Computed values

Task: estimate the r2SCAN meta-GGA result for Ag4SiGeTe6 [Cm].
Answer: ΔH_mix relative to Ag2GeTe3 (Imm2) and Ag2SiTe3 (Imm2) -1.313 meV/atom